Simulation summary

Cr2 Ru1 (space group P-3m1) was studied in r2SCAN (remark: doubtful), where its near-Fermi-level density of states (DOS, window half-width ≈ 0.2 eV) equals 1.019 states/eV per atom, its spin polarization near the Fermi level equals 85.71 %, its Hill-averaged shear modulus GH equals 63.46 GPa, its Young's modulus (Voigt–Reuss–Hill average) equals 168.2 GPa, its elastic constant C11 equals 276.6 GPa and its elastic constant C12 equals 122.7 GPa.
Si2C3 (space group Imma) (+2.4% biaxial strain in the (010) plane, other dimensions held) was studied in optB88-vdW (remark: doubtful: the k-mesh, or the interpolation on it, may be too coarse), where its near-Fermi-level density of states (DOS, window half-width ≈ 0.2 eV) equals 0.227 states/eV per atom.
Within r2SCAN, As1 Cr1 S4 (space group C2/m) (initial symmetry C2/m, configuration 2) is found to have a near-Fermi-level density of states (DOS, window half-width ≈ 0.2 eV) of 0.321 states/eV per atom, a spin polarization near the Fermi level of 44.84 % and a largest atomic spin magnetic moment of 2.634 μ_B.
Mo1 Se4 Sn1 (space group Cm) (at 8 GPa) was studied in SCAN, where its near-Fermi-level density of states (DOS, window half-width ≈ 0.2 eV) equals 0.333 states/eV per atom.
Hf3 Rh2 Ru1 (space group P4/mmm) (at 16 GPa) was studied in LDA, where its near-Fermi-level density of states (DOS, window half-width ≈ 0.2 eV) equals 0.747 states/eV per atom.
Ge1 In1 Sb1 (space group Cm) was studied in r2SCAN, where its near-Fermi-level density of states (DOS, window half-width ≈ 0.2 eV) equals 0.369 states/eV per atom.
Pd2 Pt1 W1 (space group I4/mmm) ((001) biaxial strain, ε = +1.5%) was studied in PBEsol, where its near-Fermi-level density of states (DOS, window half-width ≈ 0.2 eV) equals 0.641 states/eV per atom, its mean magnitude of the group velocity on the Fermi surface equals 4.325 10⁵ m/s, its strain energy equals 8.136 meV per atom and its mean in-plane normal stress in the tension-positive convention equals 5.599 GPa.
HfTiSiGe (space group P21/m) (+2.4% biaxial strain in the (001) plane, other dimensions held) was studied in TPSS, where its near-Fermi-level density of states (DOS, window half-width ≈ 0.2 eV) equals 0.415 states/eV per atom.
Within LDA, CoSn2 (space group I4/mcm) is found to have a near-Fermi-level density of states (DOS, window half-width ≈ 0.2 eV) of 0.530 states/eV per atom.
Ga1 In1 La3 Pt3 Sn1 (space group Pm) ((100) biaxial strain, ε = -1.5%) was studied in HSE06, where its near-Fermi-level density of states (DOS, window half-width ≈ 0.2 eV) equals 0.529 states/eV per atom, its strain energy equals 5.519 meV per atom and its mean in-plane normal stress in the tension-positive convention equals -2.597 GPa.
Within PBEsol, Ti4IrNi3 (space group R-3m) (+1.6% biaxial strain in the (0001) plane) is found to have a near-Fermi-level density of states (DOS, window half-width ≈ 0.2 eV) of 1.268 states/eV per atom, a strain energy of 5.643 meV per atom and a mean in-plane normal stress in the tension-positive convention of 4.132 GPa.
Within MS-B86bl, rutile ruthenium dioxide (+1% equibiaxial strain in (110), other strain components zero) is found to have a near-Fermi-level density of states (DOS, window half-width ≈ 0.2 eV) of 0.498 states/eV per atom, a strain energy of 4.081 meV per atom and a mean in-plane normal stress in the tension-positive convention of 6.726 GPa.